DFT results

[DFT-PBEsol] Ca2CuO2Cl2 (I4/mmm), (100) face, 5.7 Å slab: electronic density of states near the Fermi level (within about 0.2 eV) = 0.337 states/eV per atom
[DFT-HSE06] CaAu2Al (R-3m): electronic density of states near the Fermi level (within about 0.2 eV) = 0.374 states/eV per atom, average Fermi velocity = 9.418 10⁵ m/s